First-principles data

Crystal	Symmetry	System	Method	Remark	Result
Ga4SnSb2Te	No. 121	Si dopant on a Ga site	a hydrogen-like model (on r2SCAN+rVV10's band mass)	a hydrogen-like estimate	distance of the deepest charge transition level from the closer band edge, calculated with HSE06 0.00 eV; ionisation energy of the Si donor (E_CBM − E_D) from HSE06 0.00 eV
ordered Mg0.8Zn0.2O	No. 65	Al dopant on a Mg site	a hydrogen-like model (on r2SCAN's band mass)	a hydrogen-like estimate	distance of the deepest charge transition level from the closer band edge, calculated with HSE06 0.03 eV; ionisation energy of the Al donor (E_CBM − E_D) from HSE06 0.03 eV
luzonite-type In0.25Ga0.75P	No. 215	Si dopant on a Ga site	a hydrogen-like model (on r2SCAN's band mass)	a hydrogen-like estimate	distance of the deepest charge transition level from the closer band edge, calculated with HSE06 0.02 eV; ionisation energy of the Si donor (E_CBM − E_D) from HSE06 0.02 eV
ordered GaSb0.75As0.25	No. 215	Hf dopant on a Ga site	a hydrogen-like model (on r2SCAN+rVV10's band mass)	a hydrogen-like estimate	distance of the deepest charge transition level from the closer band edge, calculated with HSE06 0.01 eV; ionisation energy of the Hf donor (E_CBM − E_D) from HSE06 0.01 eV
Bi3InSe6	No. 160	Cl dopant on a Se site	a hydrogen-like model (on r2SCAN+rVV10's band mass)	a hydrogen-like estimate	distance of the deepest charge transition level from the closer band edge, calculated with HSE06 0.00 eV; ionisation energy of the Cl donor (E_CBM − E_D) from HSE06 0.00 eV
Cd4Ta2O9	No. 9	F dopant on an O site	a hydrogen-like model (on r2SCAN's band mass)	a hydrogen-like estimate	distance of the deepest charge transition level from the closer band edge, calculated with HSE06 0.01 eV; ionisation energy of the F donor (E_CBM − E_D) from HSE06 0.01 eV
Sr2CaO3	P-3m1	La on Sr's site	the study of a defect in HSE06 (in r2SCAN+rVV10's lattice)	-	distance of the deepest charge transition level from the closer band edge, calculated with HSE06 0.11 eV; ionisation energy of the La donor (E_CBM − E_D) from HSE06 0.11 eV
HgCd2F6	No. 164	H in an interstitial position	a hydrogen-like model (on r2SCAN+rVV10's band mass)	a hydrogen-like estimate	distance of the deepest charge transition level from the closer band edge, calculated with HSE06 0.08 eV; interstitial H donor level below the CBM (HSE06) 0.08 eV
In2SbP	I-42d	Sn on In's site	a hydrogen-like model (on r2SCAN+rVV10's band mass)	a hydrogen-like estimate	distance of the deepest charge transition level from the closer band edge, calculated with HSE06 0.00 eV; ionisation energy of the Sn donor (E_CBM − E_D) from HSE06 0.00 eV
zircon-type yttrium orthovanadate	-	Mo dopant on a vanadium site	the study of a defect in HSE06 (with r2SCAN's lattice and size correction)	-	distance of the deepest charge transition level from the closer band edge, calculated with HSE06 0.65 eV; HSE06 donor transition level of the dopant below the conduction-band minimum 0.65 eV
GaAl2As3	No. 9	Zr dopant on an Al site	the study of a defect in HSE06 (with r2SCAN's lattice and size correction)	-	distance of the deepest charge transition level from the closer band edge, calculated with HSE06 0.74 eV; ionisation energy of the Zr donor (E_CBM − E_D) from HSE06 0.74 eV
GaAl2N3	No. 9	Si dopant on an Al site	a hydrogen-like model (on r2SCAN's band mass)	a hydrogen-like estimate	distance of the deepest charge transition level from the closer band edge, calculated with HSE06 0.05 eV; HSE06 donor transition level of the dopant below the conduction-band minimum 0.05 eV
Rb3AlO3	No. 2	F dopant on an O site	a hydrogen-like model (on r2SCAN's band mass)	a hydrogen-like estimate	distance of the deepest charge transition level from the closer band edge, calculated with HSE06 0.11 eV; HSE06 donor transition level of the dopant below the conduction-band minimum 0.11 eV
CaCdO2	No. 62	La dopant on a Ca site	a hydrogen-like model (on r2SCAN's band mass)	a hydrogen-like estimate	distance of the deepest charge transition level from the closer band edge, calculated with HSE06 0.01 eV; ionisation energy of the La donor (E_CBM − E_D) from HSE06 0.01 eV
Lu2SeS2	No. 71	Cl dopant on a S site	a hydrogen-like model (on r2SCAN+rVV10's band mass)	a hydrogen-like estimate	distance of the deepest charge transition level from the closer band edge, calculated with HSE06 0.03 eV; ionisation energy of the Cl donor (E_CBM − E_D) from HSE06 0.03 eV
LiVO(P2O7)	No. 14	F dopant on an O site	the study of a defect in HSE06 (on r2SCAN's structures)	-	distance of the deepest charge transition level from the closer band edge, calculated with HSE06 1.20 eV; HSE06 donor transition level of the dopant below the conduction-band minimum 2.10 eV
Ga2Al7As9	P31m	S on As's site	a hydrogen-like model (on r2SCAN+rVV10's band mass)	a hydrogen-like estimate	distance of the deepest charge transition level from the closer band edge, calculated with HSE06 0.04 eV; ionisation energy of the S donor (E_CBM − E_D) from HSE06 0.04 eV
Cd3SiO4F2	No. 11	Br dopant on an O site	a hydrogen-like model (on r2SCAN's band mass)	a hydrogen-like estimate	distance of the deepest charge transition level from the closer band edge, calculated with HSE06 0.05 eV; ionisation energy of the Br donor (E_CBM − E_D) from HSE06 0.05 eV